Be on Ta's site in TaN in P-62m (the lowest of the inequivalent sites) was studied in RPBE on r²SCAN geometries (remark: not checked against measurements; may not be converged with the cell's size), where its Be impurity formation energy, referenced to bulk Be and bulk Ta equals 1.79 eV.
A Ga atom (in C2H6Ga; bonded to 2 C, and to As of the surface) of reacted GaMe3 (split into C2H6Ga (on As) and CH3 (on Ga)) on In0.5Ga0.5As(110) (clean surface) (coverage 0.69 per nm²) was studied in r²SCAN ΔSCF on r²SCAN+rVV10 geometries (remark: its lab check passed, but had no case like this; the alloy is an ordered stand-in; its calibration, in a metal, may not carry over; other products may be lower), where its Ga 2p3/2 binding energy (referenced to the vacuum level of the adsorbate-free surface, calibrated to one measured line) equals 1122.29 eV.
an intermediate of the gas-phase silylation Ta(N(CH3)2)5 + SiH2Cl2 → Ta(N(CH3)2)4(SiHCl2) + HN(CH3)2 (singlet, whose only reacting bonds are the old Ta-N and the new H-N) was studied in PBE0-D3(BJ)//ωB97X-D3(BJ) (remark: not checked against measurements), where its 298 K enthalpy referenced to the isolated reactants equals 42.2 kJ/mol.
Within HSE06 ΔSCF on r²SCAN+rVV10 geometries, an O atom (bonded to C and Hf; O-C 1.40 Å, O-Hf 1.93 Å) of intact adsorbed Hf(OiPr)4 on amorphous Al2O3 with 7.2 OH per nm² (coverage 0.45 per nm²) (remark: its lab check passed, but had no case like this; one small patch, and a learned potential made the glass; the surface is metastable, as it has a lower form) is found to have an O 1s binding energy (referenced to the vacuum level of the adsorbate-free surface, calibrated to one measured line) of 535.83 eV and an oxygen 1s core-electron binding energy shift (ΔCEBE) from the same level in the substrate of -0.16 eV.
Within transition-state theory with Eckart tunneling on ωB97M-V//ωB97X-D3(BJ), the gas-phase protolysis SiH(CH3)3 + CH3C(O)OH → SiH(CH3)2(OC(CH3)(O)) + CH4 (remark: this method missed its lab check on rates) is found to have a log10 of the reaction efficiency k/k_coll at 100 °C in the high-pressure limit of -27.0, a log10 of the reaction efficiency k/k_coll at 200 °C in the high-pressure limit of -22.6, a log10 of the reaction efficiency k/k_coll at 300 °C in the high-pressure limit of -19.7 and a log10 of the reaction efficiency k/k_coll at 400 °C in the high-pressure limit of -17.7.
Within RPBE//rev-vdW-DF2, the reaction Al(CH3)3(g) + RuO4(g) → RuAl(s) + 3 CO(g) + 9/2 H2(g) + 1/2 O2(g) (remark: this method missed its lab check, putting depositions too far uphill) is found to have an E_elec(products) − E_elec(reactants) of 1.16 eV, a ΔG at 200 °C with each gas at 1 bar of -3.22 eV, a ΔG at 300 °C with each gas at 1 bar of -3.95 eV and a ΔG at 400 °C with each gas at 1 bar of -4.69 eV.
the reaction N2H4* → 2 NH2* on Ru(0001) precovered with 1.3 hfac per nm² (1.59 nm² cell, hfac: hexafluoroacetylacetonate) was studied in rev-vdW-DF2 (remark: this method missed its lab check on clean surfaces' barriers; the clean surface's cell may differ in width), where its transition-state destabilization relative to the clean surface, both energies referenced to the gas (positive = less stable) equals -0.45 eV.
A Zr–S defect pair (Zr_Hf–S_O) in monoclinic HfO2 in No. 14 (charge +1, spin 1/2, on the O site with 3 Hf at a mean 2.08 Å, about C1 symmetry, nucleus: S with 2 O at 2.35 to 2.58 Å, 3 Hf at 2.43 to 2.78 Å and 1 Zr at 2.89 Å, part of the defect and with the most spin) was studied in HSE (remark: this charge is never the stable one; the isotropic part lacks core polarization), where its smallest-magnitude principal value of the ³³S hyperfine tensor equals -30.7 MHz, its ³³S A-tensor eigenvalue with the middle absolute value equals -31.3 MHz and its largest-magnitude principal value of the ³³S hyperfine tensor equals 145 MHz.
A Ti–La defect pair (Ti_Zr–La_Zr) in monoclinic ZrO2 in No. 14 (charge -2, spin 1/2, about C1 symmetry, nucleus: Zr with 7 O at 2.05 to 2.32 Å, 3.55 Å from the atom with the most spin) was studied in r²SCAN on HSE06 geometries (remark: hardly checked against measurements for such a metal; the isotropic part is numerically unsure by about 3 MHz; the isotropic part lacks core polarization; in a test radical the isotropic part was over 25% off the all-electron value), where its ⁹¹Zr isotropic hyperfine coupling constant equals -3.55 MHz.
the gas-phase reaction AlMeCl2(AsH3) → AlMeCl2 + AsH3 was studied in a collision-limit estimate on ωB97M-V//PBE0-D3(BJ) (remark: not checked against measurements; at the collision or kT/h limit), where its common logarithm of an upper bound on the high-pressure-limit rate constant in s⁻¹ at 300 °C equals 13.1.
the Ti-O hydrolysis step in acidic wet etching of TiO2 (modeled by the Ti(OH)2F-OTi(OH)3 cluster) with aqueous H3O⁺ (3 further explicit waters, etchant at 1 mol/L, hydrolysis) was studied in PBE0-D3(BJ)/SMD//B3LYP-D4 (remark: this method missed its lab check; the metal has fewer neighbors than in many solids, so may react far more easily than its film; the metal may hold too few waters; ωB97M-V's barriers on metals are below measured ones; forms with a further bridge, which can be much lower, were left out), where its ΔG‡ at 25 °C (maximum rise in G from the reactants or any prior minimum) equals 46.0 kJ/mol and its log10 of the Eyring rate constant per bond (s⁻¹) at 25 °C and 1 M etchant equals 4.7.
R-type (parallel) bilayer GaSe with the stacking sequence AbbA BccB (at +2% biaxial strain, sites lettered from the bottom, anions in capitals) was studied in rev-vdW-DF2 in Quantum ESPRESSO on VASP's geometries (remark: not checked against measurements), where its ΔV (top vacuum − bottom vacuum) equals -21.0 mV.